- orthorhombic TaCaB4 (space group #55): r²SCAN volume 11.0 Å³/atom